| formula | symmetry | case | functional | remark | result |
|---|---|---|---|---|---|
| RbMnBi | P4/nmm | - | DD-RSH-CAM | - | net magnetic moment 0.0 μB/atom |
| hexagonal LaMgPd | P-62m | - | DFT (r2SCAN) | - | volume 24 Å³/atom |
| tetragonal OTi₂Zr₂ | P4/mmm | on the lattice of Hf2Zr2O | PBEsol+DMFT | - | largest lasting moment of a d shell in the paramagnet 0.322 μB; largest instantaneous moment of a d shell 1.689 μB; mass enhancement of the quasiparticles 1.232 |
| rhombohedral Sb₈Sc₃Y₅ | R-3m | - | DFT (r2SCAN) | - | lattice constant a 8.623 Å; lattice constant c 21.10 Å; density 5.696 g/cm³; mean distance to the nearest neighbour 3.019 Å |
| wurtzite CuH | - | -1.2% biaxial strain in the (0001) plane | PBEsol+D3 | - | hole mass (harmonic mean over directions) 0.450 m_e |
| monoclinic As₂Ga₂In₃Sb₃ | Cm | - | vdW-DF2 | doubtful: it includes the strain energy of another functional's geometry | formation energy -0.1 eV/atom |
| rhombohedral IrMg₃O₆ | R-3 | - | MACE-MPA-0 (machine-learned potential) | - | lowest optical phonon at the zone centre (negative if imaginary) 101.0 cm⁻¹ |
| trigonal HfS₂Te₂W | P-3m1 | - | rev-vdW-DF2 | - | volume 22 Å³/atom |
| trigonal LaLuO₃ | P3m1 | - | DFT (r2SCAN) | - | elastic Debye temperature 281.2 K |
| ZrMnGe | I4/mmm | +1.5% uniaxial strain along [001] | BEEF-vdW | - | calculated band gap 0.0 eV |
| triclinic C₃H₃N₇O₃ | P-1 | - | HSE06+D3(BJ) | doubtful | mean electron effective mass 7.21 m_e |
| cubic Ni₃S₄Sn | P-43m | - | PET-OMat-S (machine-learned potential) | without LO-TO splitting | highest zone-center phonon frequency 327 cm-1 |